First-principles data

compound, symmetry, method, rigidity modulus [GPa], Young's modulus (Y) [GPa], lateral contraction ratio ν, density [g/cc], bulk modulus under hydrostatic loading [GPa], elastic anisotropy (universal index)
tetragonal Zn3AgLa4, P4/mmm, r2SCAN, 23.2, 60.3, 0.30, 6.67, 50.5, 0.89
monoclinic CH4LiN3 (lithium guanidinate), P21/c, r2SCAN+rVV10, 18.3, 46.4, 0.27, 1.54, 32.6, 0.96
Fe4Co8AlSi3, R-3m, r2SCAN, 124, 314, 0.27, 7.57, 226, 0.54
hexagonal Al2InC, P63/mmc, r2SCAN, 62.6, 158, 0.26, 5.08, 107, 2.4
rhombohedral CoSi64, R-3m, r2SCAN, 66.5, 163, 0.22, 2.38, 97.4, 0.24
cubic ZrY6S8, Fm-3m, r2SCAN, 50.3, 127, 0.26, 4.45, 88.8, 1.6
TiFeP, P-62m, r2SCAN, 120, 295, 0.23, 5.97, 185, 0.21
cubic ZnCuTiSc, F-43m, r2SCAN, 40.4, 107, 0.33, 5.64, 103, 1.9
orthorhombic Ta2TiSi6, C222, r2SCAN, 150, 353, 0.18, 7.48, 180, 0.10
cubic GaMn4Nb, F-43m, r2SCAN, 75.2, 185, 0.23, 7.86, 116, 0.11
monoclinic C14H14MnN10, P21/c, r2SCAN+rVV10, 7.2, 19.2, 0.33, 1.60, 14.8, 9.0
monoclinic C10H6Cu2N4, C2/c, r2SCAN+rVV10, 5.1, 13.8, 0.35, 2.09, 13.1, 4.3